DFT results

With ωB97M-V//r²SCAN+rVV10, we obtain for the reaction Si2H6(g) + H* → SiH3* + SiH4(g) (exchange with a surface group; the molecule's Si atom gives one of its own H atoms to the leaving group, and takes the surface's) at a surface Si atom on hydrogen-terminated Si(111) surface (1.15 nm² slab cell) (remark: not checked against measurements) a binding energy before reaction (negative if bound) of -0.27 eV, an energy of reaction between isolated reactants and isolated products of -0.36 eV, a reaction energy from separated reactants to adsorbed products, before desorption of -0.52 eV and a product desorption energy of 0.16 eV.
With r²SCAN-D4//ωB97X-D3(BJ), we obtain for the reactant complex (RC) for Al(CH3)3 + Si(O)(OSiH3)2 → Al(OSi(CH3)(OSiH3)2)(CH3)2 (gas phase) (singlet; second reactant: a molecular model of a silanone, which is an Si=O; surface modeled: silica) (remark: not checked against measurements) an enthalpy relative to the separated reactants at 298 K of -30.3 kJ mol⁻¹.
Calculations on the C–N complex (CO–NO) in bixbyite In2O3 (No. 206) (charge +3, C1 symmetry, local vibrational mode: the highest of 7, shared by the defect's C and N) with HSE06 at r²SCAN's lattice (remark: its lab check passed, but had no case like this) yield a wave number within the harmonic approximation of 1560 cm-1.
With r2SCAN, we obtain for a Zn atom (bonded to 5 O; 2.32 Å from the defect) at an O vacancy (charge +2; the missing O was bonded to 3 Ga and 1 Zn; nearest metals Ga at 2.1 Å, Zn at 2.3 Å, Ga at 2.4 Å, Ga at 2.4 Å and Ga at 3.1 Å) in amorphous InGaZnO4 with a low mass density of 5.53 g cm⁻³ (remark: not checked against measurements; a learned potential made the glass; without the cell's charged background, about 0.2 eV higher per unit of positive charge; with the core hole its sign may differ) an initial-state contribution to the Zn 1s binding energy shift from the average over Zn atoms in the defect-free film of 0.30 eV and a defect-induced initial-state shift in the Zn 1s binding energy of the same atom of 0.54 eV.
With rev-vdW-DF2//r²SCAN+rVV10, we obtain for the reaction Ru(tmm)(CO)3 → Ru(tmm)(CO)2* + CO (Ru(tmm)(CO)3 = tricarbonyl(trimethylenemethane)ruthenium) at a full inhibitor layer of (tert-butyl)(dimethylamino)dimethylsilane (bound by SiMe2(tBu)(NMe2) + H* → SiC6H15* + C2H7N; 2.1 per nm²) on a-SiO2 with an OH site density of 4.1 sites/nm² (lateral cell area: 1.45 nm²) (remark: not checked against measurements; one patch of a glass that a learned potential made; the slab has a lower form) an adsorbed-product state energy with respect to the isolated reactants of 1.76 eV and a ΔE, separated reactants → separated products of 1.54 eV.
With ωB97X-D3(BJ), we obtain for gaseous Al(C2H5)2Cl a net dipole moment of 2.16 D.
With B2GP-PLYP-D3(BJ)//ωB97X-D3(BJ), we obtain for dissociative electron capture by TiCl(OH) in the gas phase giving TiCl + OH⁻ (remark: not checked against measurements) a 0 K thermochemical threshold energy of 3.61 eV.
Calculations on an adlayer of iPr-amd on Co/Si-terminated CoSi(100) (1.56 nm² cell, iPr-amd: N,N'-diisopropylacetamidinate) with RPBE//rev-vdW-DF2 (remark: not checked against measurements; a forced packing, past saturation) yield a Ē_f per adsorbate (θ = 2.6 nm⁻², zero of energy: CH4(g), NH3(g), H2(g)) of 10.59 eV.
Calculations on Mo_W point defect in suspended monolayer 2H-WS2 with HSE06 (remark: such sites, shapes and spins missed their lab check) yield a M_tot (spin only, q = 0) of 0.0 μB, a dNN(Mo–S), q = 0 of 2.40 Å and a net atomic charge of Mo from Bader analysis, charge state 0 of 1.27 e.
Calculations on the gas-phase dissociative ionization e⁻ + Hf(OH)4 → Hf(OH)3 + OH⁺ + 2 e⁻ with ωB97M-V//ωB97X-D3(BJ) (remark: not checked against measurements) yield a 0 K thermochemical threshold energy of 18.64 eV.
Calculations on the reaction OH* + MeSH → SMe* + H2O (MeSH = methanethiol) on amorphous HfO2 with 6.7 OH per nm² (1.19 nm² cell) with r²SCAN+rVV10 (remark: an unconfirmed saddle; one patch of a glass that a learned potential made; the saddle may be that of another motion) yield a Bader atomic charge of the O atom taking part in the reaction, at the transition state of -1.23 e, a Bader atomic charge of the S atom taking part in the reaction, at the transition state of -0.56 e and a Bader atomic charge of the H atom taking part in the reaction, at the transition state of 0.53 e.
Calculations on a junction of two fcc Ir(111) electrodes with 3.5 F atoms per nm² between them (bottom-to-top order, close-packed directions parallel, both leads aligned) with PBEsol (remark: the same calculation in r2SCAN missed its lab check; an idealized interface) yield a work of separation along the weakest cleavage plane of 3.94 J/m^2.
With HSE06 on r²SCAN geometries, we obtain for an O atom (bonded to 1 In, 1 Ga and 1 Zn; 3.51 Å from the defect) at an O vacancy (charge +2; the missing O was bonded to 4 In; nearest metals In at 2.1 Å, In at 2.4 Å, In at 2.5 Å, In at 2.6 Å and Zn at 3.7 Å) in amorphous oxide with a metal composition of In:Ga:Zn = 5:1:3 (remark: such values missed their lab check; a learned potential made the glass) a ¹⁷O C_Q of 5.66 MHz.
Calculations on F_O in amorphous In-Ga-Zn-O (In:Ga:Zn = 2:1:3) (on O site, pre-defect bond distances to Zn/In/In = 1.89/2.05/2.12 Å, EC − EF = 0, w.r.t. ½F2 and ½O2) with r2SCAN (remark: a learned potential made the glass; not checked against measurements; one site in one model) yield a charged-state formation energy (q = +1) of -1.85 eV.
Calculations on a free-standing (100) film of 8 cation layers cut from cubic (Fm-3m) ZrO2 (bare, held to its symmetry) with HSE06 on r²SCAN+rVV10 geometries (remark: this method missed its lab check; keeps its phase only while its symmetry is held; the k-mesh can miss a band edge) yield an ionization energy (IE) from the bulk VBM to the mean vacuum level of the two faces of 8.66 eV.
With B2GP-PLYP-D3(BJ)//ωB97X-D3(BJ), we obtain for the gas-phase dissociation SnHMe2 → SnMe2 + H (remark: not checked against measurements) a bond dissociation energy at 0 K of 1.83 eV.
Calculations on the product complex of the gas-phase reaction MoCl5 + Si(OCH3)(OSiH3)3 → Mo(OSi(OSiH3)3)Cl4 + CH3Cl (doublet; second reactant: a molecular model of a methoxy group; surface modeled: silica) with PW6B95-D3(BJ)//ωB97X-D3(BJ) (remark: not checked against measurements) yield an enthalpy relative to the separated reactants at 298 K of -100.7 kJ mol⁻¹.
With HSE06, we obtain for the Ga self-interstitial (Ga_i) in zinc-blende GaP (No. 216) (charge +2, spin 1/2, about Td symmetry, nucleus: Ga with 4 P at 2.33 to 2.47 Å and 1 Ga at 2.87 Å, 2.87 Å from the atom with the most spin, mean of 6 alike) (remark: the isotropic part lacks core polarization) a ⁶⁹Ga isotropic hyperfine coupling of 130 MHz and an axial hyperfine coupling constant b of ⁶⁹Ga (with A∥ = a + 2b) of 3.42 MHz.
With PBE0-D3(BJ)/SMD//B3LYP-D4 with no outer waters and a literature proton hydration energy, we obtain for the aqueous half-reaction [MnF4(H2O)2]⁻ + e⁻ ⇌ [MnF4]²⁻ + 2 H2O (remark: the same calculation in ωB97M-V/SMD missed its lab check; the method's mean absolute error on like measurements is 0.38 V) an E⁰ vs. standard hydrogen electrode of -0.05 V.
Calculations on [VO2F2]⁻ dissolved in water (tetrahedral, S = 0) with ωB97M-V/SMD//B3LYP-D4 with no outer waters yield a vanadium–fluorine Wiberg bond order (WBO) of 0.63 and a Wiberg bond index (WBI) of the V–oxo bond of 1.77.
Calculations on a Ta substitutional on Al (TaAl) in Al7BN8 (No. 8) (atomically ordered alloy, substitution at the 4b Wyckoff site, 4 neighbouring N atoms, average site–N distance 1.90 Å) with HSE06 (remark: spin-orbit coupling matters here, and is left out; less sure for a partly filled d or f shell; the host's gap may be too narrow) yield a double donor level (+/2+) above Ev of 3.20 eV, a double donor level (+/2+) below Ec of 1.86 eV, a donor level (0/+) above Ev of 3.48 eV, a donor ionization energy (0/+) of 1.57 eV, an acceptor ionization energy (-/0) of 4.16 eV and an acceptor level (-/0) below Ec of 0.89 eV.
With r²SCAN+rVV10, we obtain for 1,5-cyclooctadiene adsorbed on bare Cu(111) (coverage 1.14 per nm², intact) a surface deformation energy of 0.03 eV, a ΔE_def of the adsorbate of 0.05 eV, an interaction energy of the deformed adsorbate and surface of -1.00 eV and an E_ads,nl (nonlocal dispersion part of the adsorption energy) of -0.60 eV.
Calculations on the aqueous equilibrium H2CO3 ⇌ HCO3⁻ + H⁺ (ligand, in any protonation state: carbonate) with PBE0-D3(BJ)/SMD//B3LYP-D4 with no outer waters and a literature proton hydration energy (remark: the same calculation in ωB97M-V/SMD missed its lab check; the method's mean absolute error on like measurements is 3.8 log units) yield a negative base-10 logarithm of the acid dissociation constant at 25 °C of 4.4.
Calculations on layered hexagonal (held flat) Zn0.67Mg0.33O with Na on 4.17% of the cation sites and compensating vacancies on 2.08% of the O sites (stress-free, one quasi-random Zn30Mg16Na2O47 cell) with LDA (remark: not checked against measurements) yield a ΔE relative to wurtzite of 31.1 meV per formula unit.
With r2SCAN, we obtain for the B–vacancy complex (BSi–VC) in 4H-SiC (4H polytype, charge -1, C1 symmetry, local vibrational mode: the 2nd highest of 2, mostly of atoms other than the defect's B, in a phonon gap) (remark: its lab check passed, but had no case like this) an isotopic shift Δν in the harmonic approximation (¹⁰B relative to ¹¹B at the B atom of the defect) of 1.4 cm-1.
With ωB97M-V//ωB97X-D3(BJ), we obtain for the gas-phase electron-impact dissociative ionization IrO2I + e⁻ → O⁺ + IrOI + 2e⁻ (remark: not checked against measurements; includes a large, rough spin-orbit shift; a ground state's spin is unsure; spin-contaminated) a 0 K thermochemical threshold energy of 18.73 eV.
Calculations on an In atom (neighbours O at 2.09, 2.10, 2.19, 2.22, 2.32 and 2.62 Å; nearest metal Zn at 2.98 Å; 3.04 Å from the defect) at interstitial H (charge +1; as a hydroxyl; nearest metals In at 2.6 Å, In at 2.6 Å, In at 3.0 Å, Ga at 3.2 Å and In at 3.8 Å) in amorphous In-Ga-Zn oxide (In:Ga:Zn = 3:1:1) with r²SCAN ΔSCF (remark: not checked against measurements; a learned potential made the glass; without the cell's charged background, about 0.2 eV higher per unit of positive charge) yield an EB(In 3d) − ⟨EB(In 3d, defect-free film)⟩ of 0.41 eV.
With r²SCAN+rVV10, we obtain for a dangling bond on an N atom bonded to two Si, near Si3N4/polar-Al0.25Ga0.75N interfaces (3.3 Å into the amorphous Si3N4 from interface 1, the metal face, (0001), of Al0.25Ga0.75N against Si3N4, total charge 0, reaction: N• + H2 → N-H + H) (remark: one path at one site in one model; not checked against measurements) a forward activation energy of 0.18 eV, a reverse activation energy of 0.70 eV and an energy difference between final and initial states, E_f − Ei of -0.52 eV.
Calculations on AlClI* → AlCl* + I* on Al/Sc-terminated Al3Sc(111) with harmonic transition-state theory on r²SCAN+rVV10//rev-vdW-DF2 (remark: the same calculation in rev-vdW-DF2 missed its lab check on barriers) yield a lg(k_fwd/s⁻¹) at 200 °C of 12.2, a lg(k_fwd/s⁻¹) at 300 °C of 12.3, a lg(k_fwd/s⁻¹) at 400 °C of 12.3 and a log10 of the site-normalized backward rate constant in s⁻¹ at unit coverages, 300 °C of 9.4.
With r²SCAN+rVV10 with HSE06 band edges, we obtain for a Sn substitutional on Mo (SnMo) in 2H-MoSe2 (μi = μi(pure element) for every species) (remark: not checked against measurements) an E_form (EF at midgap) of 4.13 eV and a favoured charge state with the Fermi energy at the middle of the band gap of -1 e.
With r2SCAN, we obtain for interstitial H near the interface of Si3N4 on the polar faces of GaN (5.4 Å into the GaN from interface 2, the N face, (000-1), of GaN against Si3N4, bonded to 1 Ga + 1 N at charge +1, bonded to 3 Ga at charge -1) (remark: one site in one model; one charge is only metastable; the H stays a proton, with its electrons on the stack's own atoms; the same calculation in HSE06 missed its lab check) a thermodynamic charge transition level ε(+1/0) referenced to the GaN valence band maximum of 2.92 eV.
With PBEsol, we obtain for Cl randomly substituted for N in HfN (No. 225) (c = 12.0/100 per lattice site, or 24% relative to N sites only) (remark: the lattice partly rebuilt itself on relaxing; a cell changed shape, which a film might not allow; not fully relaxed) a root-mean-square displacement of atoms from their ideal lattice positions of 0.34 Å and a largest principal strain against the perfect crystal at equal volume (in any cell, uncertain by up to 2 points) of 8.9 %.